Cd6S2Se3Te (P3m1), neutral Cd monovacancy (VCd) (site 6 of 6), 48-atom supercell, referenced to the pure elements / PBEsol (remark: doubtful) / defect formation enthalpy ΔH_f 2.86 eV
K2LiAs (Cmcm), neutral As monovacancy (VAs), 32-atom supercell, referenced to the pure elements / MACE-MPA-0 (machine-learned potential) / defect formation enthalpy ΔH_f 2.65 eV
Zn3Ga2Se6 (R3), neutral Ga monovacancy (VGa) (site 1 of 2), 44-atom supercell, referenced to the pure elements / HSE06 (remark: doubtful: it includes the strain energy of another functional's geometry) / defect formation enthalpy ΔH_f 5.09 eV
Sc2Rh4ZnGa (P4/mmm), neutral Zn antisite on the Rh site (ZnRh), 32-atom supercell, referenced to the pure elements / PBEsol / defect formation enthalpy ΔH_f 1.21 eV
lacroixite (NaAlPO4F), neutral F monovacancy (VF), 48-atom supercell, referenced to the pure elements / TM (remark: doubtful: it includes the strain energy of another functional's geometry) / defect formation enthalpy ΔH_f 6.86 eV
MnFeSi2 (P4/mmm), neutral Mn antisite on the Si site (MnSi), 32-atom supercell, referenced to the pure elements / SevenNet-l3i5 (machine-learned potential) / defect formation enthalpy ΔH_f -0.12 eV
BaThP2O8 (C2/c), neutral P monovacancy (VP), 48-atom supercell, referenced to the pure elements / r2SCAN (remark: doubtful: the cell isn't fully relaxed) / defect formation enthalpy ΔH_f 12.87 eV
La3Ni8Au (Cm), neutral La monovacancy (VLa) (next to 4 La and 12 Ni), 36-atom supercell, referenced to the pure elements / r²SCAN+SOC (remark: doubtful: it includes the strain energy of another functional's geometry) / defect formation enthalpy ΔH_f 1.28 eV
La2AgZn4Ge3 (P-4m2), neutral Zn monovacancy (VZn) (site 3 of 3), 30-atom supercell, referenced to the pure elements / r2SCAN / defect formation enthalpy ΔH_f 0.65 eV
LuScB2O6 (R-3), neutral Lu monovacancy (VLu), 40-atom supercell, referenced to the pure elements / SevenNet-0 (machine-learned potential) / defect formation enthalpy ΔH_f 13.97 eV
Ti3GaC (Cmmm), neutral Ti antisite on the Ga site (TiGa), 30-atom supercell, referenced to the pure elements / PBEsol / defect formation enthalpy ΔH_f 1.38 eV
K2AuAsS4 (P21/m), neutral As monovacancy (VAs), 32-atom supercell, referenced to the pure elements / PET-MAD-S 1.6+D3(BJ) (machine-learned potential) / defect formation enthalpy ΔH_f 1.74 eV
Sr4MoAlO8 (Cmmm), neutral O monovacancy (VO) (next to 1 Mo), 28-atom supercell, referenced to the pure elements / HSE06 (remark: doubtful: it includes the strain energy of another functional's geometry) / defect formation enthalpy ΔH_f 5.33 eV
NbW2 (P-3m1), neutral W monovacancy (VW) (next to 3 Nb and 5 W), supercell of 36 atoms, under niobium-rich conditions / r²SCAN+SOC (remark: doubtful: it includes the strain energy of another functional's geometry) / defect formation enthalpy ΔH_f 4.14 eV
SrTiPd6 (P4/mmm), neutral Pd vacancy (next to 8 Pd and 4 Sr), 32-atom cell, from the pure elements / SevenNet-l3i5 (machine-learned potential) / defect formation enthalpy ΔH_f 0.49 eV
TiPt4Pd3Si8 (Pm), neutral Si monovacancy (VSi) (site 7 of 8), 32-atom supercell, referenced to the pure elements / PBEsol / defect formation enthalpy ΔH_f 1.55 eV
Ga4NP2As (P3m1), neutral As monovacancy (VAs), 32-atom supercell, referenced to the pure elements / vdW-DF-C09 (remark: doubtful: it includes the strain energy of another functional's geometry) / defect formation enthalpy ΔH_f 2.15 eV
Sr2Au4ZnSi3 (P-4m2), neutral Sr monovacancy (VSr), 30-atom supercell, referenced to the pure elements / HSE06 (remark: doubtful: it includes the strain energy of another functional's geometry) / defect formation enthalpy ΔH_f 3.45 eV
NbPt7 (C2/m), neutral Nb antisite on the Pt site (NbPt) (next to 3 Nb and 9 Pt), supercell of 32 atoms, under platinum-rich conditions / PBEsol / defect formation enthalpy ΔH_f 2.32 eV
PdAu2Ag5 (Pbam), neutral Au monovacancy (VAu), 32-atom supercell, referenced to the pure elements / PBEsol / defect formation enthalpy ΔH_f 1.28 eV
tetragonal rubidium hexaiodotellurate(IV), neutral I monovacancy (VI) (5-fold site), 36-atom supercell, referenced to the pure elements / LDA (remark: doubtful: it includes the strain energy of another functional's geometry) / defect formation enthalpy ΔH_f 1.63 eV
ordered Si0.5Ge0.125Sn0.375 (Amm2), neutral Ge monovacancy (VGe), 32-atom supercell, referenced to the pure elements / PBEsol / defect formation enthalpy ΔH_f 1.59 eV
HfPtPd2Te8 (P3m1), neutral Te interstitial, 36-atom cell, from the pure elements / r²SCAN+SOC (remark: doubtful: it includes the strain energy of another functional's geometry) / defect formation enthalpy ΔH_f 1.10 eV
ZrNb5N6 (P-6m2), neutral Zr monovacancy (VZr), 48-atom supercell, referenced to the pure elements / r2SCAN / defect formation enthalpy ΔH_f 1.90 eV
EuFe2P2 (I4/mmm), neutral Fe antisite on the Eu site (FeEu), 25-atom supercell, referenced to the pure elements / PBEsol / defect formation enthalpy ΔH_f 4.30 eV
TiPt3S8 (P-3m1), neutral Ti monovacancy (VTi), 48-atom supercell, referenced to the pure elements / r²SCAN+D3(BJ) / defect formation enthalpy ΔH_f 8.13 eV
Hf4TiCN4 (I4/m), neutral Ti-on-Hf antisite, 30-atom cell, from the pure elements / r2SCAN / defect formation enthalpy ΔH_f 0.06 eV
ScGeSbSe4 (R3m), neutral Se monovacancy (VSe) (next to 3 Ge), 28-atom supercell, referenced to the pure elements / PET-OMat-S (machine-learned potential) (remark: doubtful: it includes the strain energy of another functional's geometry) / defect formation enthalpy ΔH_f 2.24 eV
TiTa5C3 (R3), neutral O interstitial (O_i), 36-atom supercell, referenced to the pure elements / r2SCAN / defect formation enthalpy ΔH_f -3.14 eV
MoPd4 (I4/m), neutral Mo monovacancy (VMo), supercell of 30 atoms, under molybdenum-rich conditions / HSE06 (remark: doubtful: it includes the strain energy of another functional's geometry) / defect formation enthalpy ΔH_f 1.95 eV
SnGe2Si3N8 (R3m), neutral Ge-on-Si antisite, 28-atom cell, from the pure elements / LDA (remark: doubtful: it includes the strain energy of another functional's geometry) / defect formation enthalpy ΔH_f 2.53 eV
ordered BiSbSe1.5Te1.5 (C2/m), neutral Te monovacancy (VTe) (6-fold site), 30-atom supercell, referenced to the pure elements / r²SCAN+D3(BJ) / defect formation enthalpy ΔH_f 2.21 eV